Compound; Case; Theory; Remark; Relative energy (polar phase set to zero) [meV per 4-atom cell]
monolayer of SnSe isostructural with SnS; at -2% strain along the zigzag axis with the other axis held, in a form with no polar shift, on the polar form's lattice; DFT (PBEsol); "not checked against measurements; it has no polar well"; 0.00